Computed values

| Crystal | Space group | System | Functional | Remark | Result |
|---|---|---|---|---|---|
| homogeneous gas reaction in which RhCl(PF3) oxidatively adds CH4 to afford RhH(CH3)Cl(PF3) | - | - | transition-state theory with Eckart tunneling on PW6B95-D3(BJ)//ωB97X-D3(BJ) | the same calculation in ωB97M-V missed its lab check on rates; needs a change of spin, so may be far slower; may be far slower at low pressure | log10 of the rate constant in cm³ molecule⁻¹ s⁻¹ (100 °C, singlet path, high-pressure limit) -14.6; log10 of the rate constant in cm³ molecule⁻¹ s⁻¹ (200 °C, singlet path, high-pressure limit) -14.3; log10 of the rate constant in cm³ molecule⁻¹ s⁻¹ (300 °C, singlet path, high-pressure limit) -14.0; log10 of the rate constant in cm³ molecule⁻¹ s⁻¹ (400 °C, singlet path, high-pressure limit) -13.8 |
| bare Mo(110) substrate | - | ordered monolayer of the thiol C8H18S (R-SH → RS* + ½ H2, R = octyl), 2-molecule cell, 4.09 molecules/nm² | rev-vdW-DF2 | not checked against measurements | reaction energy per molecule (from the uncoated surface and the gas, negative if favourable) -3.08 eV; reaction energy per area (from the uncoated surface and the gas, negative if favourable) -12.6 eV/nm²; work function of the uncoated surface 4.84 eV |
| gas-phase reaction e + Zn(GeH3)Cl → GeH3⁺ + ZnCl + 2e | - | - | CCSD(T)//ωB97X-D3(BJ) | not checked against measurements | thermochemical threshold energy at 0 K 11.02 eV |
| tetragonal (P42/nmc) ZrO2 with Y on 6.25% of the cation sites and compensating vacancies on 1.56% of the O sites | - | clamped to the polar phase's (111) plane at 0% biaxial strain, in its own lowest orientation, one quasi-random Zr30Y2O63 cell | LDA | the same calculation in r2SCAN+rVV10 missed its lab check | energy relative to the polar Pca21 film -18.5 meV per formula unit |
| GaAs | F-43m | Zn on Ga's site at the extrinsic stacking fault on (111), charge -1, relative to its site in the bulk on the polar fault's lower-energy side | PBEsol on rescaled r²SCAN geometries (VASP) | not checked against measurements; uncertain by about 0.005 eV from the potential step across the fault | site energy (1.2 Å from the fault's middle towards the anion face, in cubic stacking) 0.017 eV; site energy (2.0 Å from the fault's middle towards the cation face, in hexagonal stacking) 0.013 eV; site energy (4.5 Å from the fault's middle towards the anion face, in hexagonal stacking) 0.009 eV |
| HfO2 (amorphous, 6.7 surface OH per nm²) | - | Si atom (in C3H9Si; bonded to 3 C, and to O of the surface) of the adsorbed product of the step O-H* + SiMe3(NMe2) → O-SiMe3* + HNMe2, coverage = 0.84/nm2 | HSE06 ΔSCF on r²SCAN+rVV10 geometries | its lab check passed, but had no case like this; one small patch, and a learned potential made the glass; the product may have lower forms | core-level Si 2p3/2 binding energy (from the vacuum level of the adsorbate-free surface, calibrated to one measured line) 105.17 eV |
| Si on W's site in amorphous W36Si14N50 | - | mean over sites | r²SCAN | not checked against measurements; a learned potential made the glass; the glass settled further at some sites | substitution energy (against bulk Si and bulk W) -0.28 eV |
| amorphous SiOCN with 11% H (modelled as Si40O40N18C10H14) | - | one CO molecule, at one cell's bottleneck, in a ring of 9 Si, 2 C, 4 N and 3 O atoms, centred 1.94 Å from the nearest atom of the undisturbed glass, closest contact C to H 2.32 Å | PBE0-D3(BJ) on r²SCAN+rVV10 geometries | not checked against measurements; the glass is a bond-switching model; for the intact gas, which may also react with the glass | barrier to permeation (highest point of the easiest path through the glass, relative to the free gas) 0.94 eV; barrier to diffusion (highest point of the easiest path through the glass, relative to the lowest site) 1.34 eV |
| GaN (gallium nitride) | - | interstitial aluminum atom, net charge +3 e | r²SCAN + T-matrix | not checked against measurements; the defect's scattering is probably a little low; a weak resonance can come from the cell's size | resonant phonon-scattering frequency 3.2 THz |
| the reaction AlH(CH3)I* → Al(CH3)I* + H* on Al/Sc-terminated Al3Sc(111) | - | - | rev-vdW-DF2 | this method puts whole depositions too far uphill | reaction energy (each species adsorbed separately) -0.34 eV |
| amorphous Si3N4 with 4.3 NH2 and 4.3 NH per 100 Å² of surface | - | acetic acid adsorbed, 1.16 nm² periodic slab model | ωB97M-V//r²SCAN+rVV10 | not checked against measurements; one patch of a glass that a learned potential made; the slab has a lower form | molecular adsorption energy (negative if bound) -0.95 eV |
| hydroxylated α-Al2O3(0001), with 15.3 bridging OH per nm² | - | C atom (in C9H21O3Ti; bonded to H, O and 2 C; one of 3 alike) of the adsorbed product of the step O-H* + Ti(OiPr)4 → O-Ti(OiPr)3* + iPrOH, coverage 0.73 per nm² | HSE06 ΔSCF on r²SCAN+rVV10 geometries | its lab check passed, but had no case like this; the product may have lower forms | core-level C 1s binding energy (from the vacuum level of the adsorbate-free surface, calibrated to one measured line) 290.36 eV |